Calculated properties

Compound, Space group, Case, Theory, Remark, Result
VTi2ZrSi8, Pmm2, -, rSCAN, -, volume 14 Å³/atom
VScTe10, -, "2D form, +1.6% biaxial strain in its plane", GGA-PBE, doubtful, work function 4.9 eV